First-principles data

formula	theory	remark	charge-state transition level (-/0) referenced to the VBM [eV]	charge-state transition level (-/0) under the CBM [eV]	defect level ε(0/-1) with respect to the vacuum level [eV]
Zr on W's site beside an adatom of H in free-standing monolayer 2H-WS2	dielectric-dependent range-separated hybrid r2SCAN	the same atoms are lower as another defect; such values missed their lab check	1.14	1.79	-5.29